| Compound | System | Method | Remark | Result |
|---|---|---|---|---|
| clean GaAs(001)-β2(2×4) | neutral Ge atom on Ga's site, lateral cell area of 2.55 nm² | RPBE//r2SCAN+rVV10 | r2SCAN+rVV10 missed its lab check; includes a rearrangement of the surface | segregation energy L6 → L2 (4-fold), negative = favourable -0.27 eV; layer-6-to-layer-4 segregation energy, negative values favour segregation -0.18 eV |
| clean GaAs(001)-β2(2×4) | neutral Mg atom on Ga's site, lateral cell area of 2.55 nm² | RPBE//r2SCAN+rVV10 | r2SCAN+rVV10 missed its lab check; a carrier lies partly on the slab's underside; may include the trapping of the dopant's carrier | segregation energy L6 → L2 (4-fold), negative = favourable 0.04 eV; ΔE_seg(6→2, 3-fold site), negative = favourable -0.01 eV; layer-6-to-layer-4 segregation energy, negative values favour segregation -0.11 eV |